First-principles data

Au₅PbGe [P4/mmm, #123] was studied in HSEsol, where its elastic constant C33 equals 152.7 GPa, its elastic constant C44 equals 6.36 GPa, its Poisson's ratio (Hill average) equals 0.457, its longitudinal speed of sound in a polycrystal equals 2.834 km/s, its transverse speed of sound in a polycrystal equals 0.800 km/s and its elastic Debye temperature equals 101.5 K.
Within PBEsol, La₄InSnGe₄ [P4/m, #83] is found to have a formation energy of -0.83 eV per atom.
Within HSE06, PdPtB [P2/m, #10] (remark: doubtful: it includes the strain energy of another functional's geometry) is found to have an energy relative to the Pmn21 order of -15.15 meV/atom.
Within HSE06, BeCu2SiTeSe3 [P1] is found to have a computed band gap of 1.89 eV.
Within SCAN0, ordered PbS₀.₅Te₀.₅ [Pmc2₁, #26] is found to have a computed smallest direct gap of 2.488 eV.
ordered W₀.₅Mo₀.₅O₃ [R3m, #160] (-0.5% (0001) biaxial strain) was studied in MS2, where its mean electron effective mass equals 0.83 electron masses.
Within HSE06, Cu2In2SnSb [R3m] is found to have a formation energy of 0.00 eV per atom.
Within PBEsol, Sc₂SnN₃ [P-3m1, #164] is found to have a density of states within about 0.2 eV of the Fermi level of 0.231 states/eV per atom.
In experiments on unstrained MnAlGe (Cu2Sb type, P4/nmm), the saturation moment per atom is 0.567 μB (spontaneous moment). Within TASK, Cu2Sb-type MnAlGe [P4/nmm, #129] (-0.5% [100] uniaxial strain) is found to have a net magnetic moment of 0.99 μB per atom.
Within HSE06, MoRuIrO₆ [P3m1, #156] (-1.2% (0001) biaxial strain) is found to have a density of states within about 0.2 eV of the Fermi level of 0.155 states/eV per atom, a spin polarisation near the Fermi level of 9.29 % and a largest spin moment on one atom of 1.770 μB.
Within PET-MAD-S 1.6 (machine-learned potential), YSc₂Ga₃N₆ [Cm, #8] (remark: without LO-TO splitting) is found to have a highest zone-center phonon frequency of 699 cm⁻¹.
ZrHf₄Co [P4/mmm, #123] (+2.4% uniaxial deformation along [001], cell otherwise fixed) was studied in r2SCAN, where its mean distance to the nearest neighbour equals 2.935 Å, its shortest distance from Zr to its first shell of neighbours equals 3.172 Å and its longest distance from Zr to its first shell of neighbours equals 3.282 Å.
Ta₄CrFe₃ [I4/mmm, #139] was studied in GAM (remark: doubtful: it includes the strain energy of another functional's geometry), where its formation energy equals 0.09 eV per atom.
HI₃ [P2₁/m, #11] (under 4.5 GPa) was studied in r2SCAN+D3(BJ), where its computed band gap equals 0.23 eV.
Within PBEsol, Sn2Pb2SeTe3 [C2/m] is found to have a density of 7.475 g/cm³, a mean distance to the nearest neighbour of 3.077 Å, a lattice constant a of 14.72 Å, a lattice constant b of 4.444 Å, a lattice constant c of 7.678 Å and a β of the conventional cell of 99.97 °.
Within r2SCAN, Ta3W2Nb3 [Imm2] (at 12 GPa) is found to have a longest distance from Ta to its first shell of neighbours of 3.268 Å and a change in volume of -4.922 %.